Calculated properties

crystal  symmetry  system  method  remark  result
BaSiO3  P63/mmc, No. 194  temperature: 300, mass of: Si, mass: 58.7  Boltzmann equation in r2SCAN, with Si's mass set to 58.7  -  off-diagonal share of the phonon thermal conductivity at 300 K from r2SCAN Boltzmann transport with one atomic species assigned a different mass 1.38 %; Γ_4ph/Γ_total of heat-carrying phonons at 300 K (r2SCAN, BTE, mass of one element changed) 12.9 %; Λ50 at 300 K (phonon BTE, r2SCAN, mass of one element changed) 25.0 nm; BTE-calculated LTC along the a axis at 300 K using r2SCAN with one element assigned a different mass 3.70 W/(m·K); b-axis lattice thermal conductivity at 300 K (BTE, r2SCAN) with the atomic mass of one element changed 3.70 W/(m·K); r²SCAN Boltzmann transport lattice thermal conductivity κ_lat along c at 300 K with an artificial mass for one element 36.30 W/(m·K)
BeGaBO4  I-4, No. 82  -  r²SCAN  -  proportion of the positive part of the thermal expansion coefficient α at 300 K cancelled by phonons with Grüneisen parameter γ < 0, from the r2SCAN functional 4 %; r2SCAN full-QHA average linear CTE at 300 K 3.4 ppm/K
Ba2Ru3O9 (barium ruthenium oxide)  I23, No. 197  -  r²SCAN  -  atomic volume 14.8 Å³/atom
KBa7Fe2Ti3Nb3O24  P3m1, No. 156  -  r2SCAN+U  the magnetic order is undecided  highest magnetic moment on any atom 3.94 μ_B; μ0M 0.00 T; FM stabilisation energy against the most favourable competing order -3 meV per magnetic atom